{"compound": "orthorhombic SrCa2Pt2", "space_group": "Cmc2_1, orthorhombic", "method": "DFT (r2SCAN)", "electrons per atom (filled shells, Pt 5d)": 9.5, "band centre from the Fermi level (filled shells, Pt 5d) [eV]": -2.87}
{"compound": "monoclinic La6RhIr3", "space_group": "P2_1/m, monoclinic", "method": "DFT (r2SCAN)", "electrons per atom (filled shells, La 5d)": 2.1, "band centre from the Fermi level (filled shells, La 5d) [eV]": -2.33, "electrons per atom (filled shells, La 4f)": 0.2, "band centre from the Fermi level (filled shells, La 4f) [eV]": -2.22, "electrons per atom (filled shells, Rh 4d)": 8.4, "band centre from the Fermi level (filled shells, Rh 4d) [eV]": -2.09}
{"compound": "orthorhombic Ni5Pt6Ga", "space_group": "Cmmm, orthorhombic", "method": "DFT (r2SCAN)", "electrons per atom (filled shells, Ga 4p)": 2.4, "band centre from the Fermi level (filled shells, Ga 4p) [eV]": -4.84}
{"compound": "tetragonal Nb14MoIn", "space_group": "P4/mmm, tetragonal", "method": "DFT (r2SCAN)", "electrons per atom (filled shells, In 5p)": 2.3, "band centre from the Fermi level (filled shells, In 5p) [eV]": -2.78}
{"compound": "Y3Rh", "space_group": "Cmcm", "method": "DFT (r2SCAN)", "electrons per atom (filled shells, Y 4d)": 2.0, "band centre from the Fermi level (filled shells, Y 4d) [eV]": -1.57, "electrons per atom (filled shells, Rh 4d)": 8.4, "band centre from the Fermi level (filled shells, Rh 4d) [eV]": -2.66}
{"compound": "hexagonal RhZn2Ge", "space_group": "P6_3/mmc, hexagonal", "method": "DFT (r2SCAN)", "electrons per atom (filled shells, Rh 4d)": 8.6, "band centre from the Fermi level (filled shells, Rh 4d) [eV]": -3.12, "electrons per atom (filled shells, Zn 3d)": 10, "band centre from the Fermi level (filled shells, Zn 3d) [eV]": -7.52, "electrons per atom (filled shells, Ge 4s)": 1.5, "band centre from the Fermi level (filled shells, Ge 4s) [eV]": -9.36}
{"compound": "tetragonal Rh2CrSn", "space_group": "P4/mmm, tetragonal", "method": "DFT (r2SCAN)", "electrons per atom (filled shells, Rh 4d)": 8.5, "band centre from the Fermi level (filled shells, Rh 4d) [eV]": -2.75, "electrons per atom (filled shells, Cr 3d)": 4.8, "band centre from the Fermi level (filled shells, Cr 3d) [eV]": -1.98, "electrons per atom (filled shells, Sn 5s)": 1.3, "band centre from the Fermi level (filled shells, Sn 5s) [eV]": -8.69}
{"compound": "Fr2TlRhF6", "space_group": "Fm-3m", "method": "DFT (r2SCAN)", "electrons per atom (filled shells, Tl 6s)": 1.8, "band centre from the valence band top (filled shells, Tl 6s) [eV]": -3.23, "electrons per atom (filled shells, Tl 6p)": 0.5, "band centre from the valence band top (filled shells, Tl 6p) [eV]": -5.48, "electrons per atom (filled shells, Rh 4d)": 7.1, "band centre from the valence band top (filled shells, Rh 4d) [eV]": -1.63}
{"compound": "orthorhombic Y3ZnTe2", "space_group": "Immm, orthorhombic", "method": "r²SCAN+rVV10", "electrons per atom (filled shells, Y 4d)": 2.3, "band centre from the Fermi level (filled shells, Y 4d) [eV]": -2.10, "electrons per atom (filled shells, Zn 3d)": 9.9, "band centre from the Fermi level (filled shells, Zn 3d) [eV]": -6.93, "electrons per atom (filled shells, Te 5s)": 1.6, "band centre from the Fermi level (filled shells, Te 5s) [eV]": -12.20}
{"compound": "tetragonal TiNi9Ga2", "space_group": "P4/mmm, tetragonal", "method": "DFT (r2SCAN)", "electrons per atom (filled shells, Ga 4p)": 2.5, "band centre from the Fermi level (filled shells, Ga 4p) [eV]": -4.38}
{"compound": "triclinic C6H9NO7S", "space_group": "P-1, triclinic", "method": "r²SCAN+rVV10", "electrons per atom (filled shells, N 2p)": 2.0, "band centre from the valence band top (filled shells, N 2p) [eV]": -7.16, "electrons per atom (filled shells, S 3p)": 1.5, "band centre from the valence band top (filled shells, S 3p) [eV]": -6.41}
{"compound": "Mn3Pd2Te8", "space_group": "C2/m", "method": "r²SCAN+rVV10", "electrons per atom (filled shells, Te 5p)": 4.4, "band centre from the Fermi level (filled shells, Te 5p) [eV]": -3.10}
{"compound": "tetragonal CaMg30NbO32", "space_group": "P4/mmm, tetragonal", "method": "DFT (r2SCAN)", "electrons per atom (filled shells, Nb 4d)": 3.9, "band centre from the valence band top (filled shells, Nb 4d) [eV]": -2.38, "electrons per atom (filled shells, O 2p)": 5.5, "band centre from the valence band top (filled shells, O 2p) [eV]": -6.11}
{"compound": "tetragonal Ca2Pd4AgAs3", "space_group": "P-4m2, tetragonal", "method": "DFT (r2SCAN)", "electrons per atom (filled shells, As 4p)": 3.9, "band centre from the Fermi level (filled shells, As 4p) [eV]": -3.68}
{"compound": "triclinic C3H4N3ORbS3", "space_group": "P-1, triclinic", "method": "r²SCAN+rVV10", "electrons per atom (filled shells, Rb 4p)": 6.0, "band centre from the valence band top (filled shells, Rb 4p) [eV]": -9.57, "electrons per atom (filled shells, C 2p)": 2.1, "band centre from the valence band top (filled shells, C 2p) [eV]": -6.59, "electrons per atom (filled shells, O 2p)": 5.0, "band centre from the valence band top (filled shells, O 2p) [eV]": -4.61}
{"compound": "LaY9Si8", "space_group": "P21", "method": "DFT (r2SCAN)", "electrons per atom (filled shells, La 5d)": 2.3, "band centre from the Fermi level (filled shells, La 5d) [eV]": -2.07, "electrons per atom (filled shells, La 4f)": 0.1, "band centre from the Fermi level (filled shells, La 4f) [eV]": -1.62, "electrons per atom (filled shells, Y 4d)": 2.1, "band centre from the Fermi level (filled shells, Y 4d) [eV]": -2.11}